Calculated properties

ordered CaZn0.5Cd0.5P in P2/m, periodic 2/2 multilayer
functional: HSE06 hybrid DFT
median energy of the optical transitions: 4.174 eV

C2CuK in P42/mmc
functional: mBJ
median energy of the optical transitions: 4.920 eV

rutile GeO2 in P42/mnm
functional: TASK
median energy of the optical transitions: 13.09 eV

ordered GeS0.5Te0.5 in Pm
functional: rev-vdW-DF2
median energy of the optical transitions: 2.329 eV

zinc cyanamide in R-3m
functional: HSE06 hybrid DFT
median energy of the optical transitions: 8.521 eV

ordered Mg0.75Zn0.25S in P-43m
functional: mBJ
median energy of the optical transitions: 8.336 eV

LaKF4 in P4/mmm
functional: DFT (PBEsol)
median energy of the optical transitions: 12.11 eV

post-perovskite magnesium metagermanate in Cmcm
functional: evGW0@r²SCAN
median energy of the optical transitions: 13.79 eV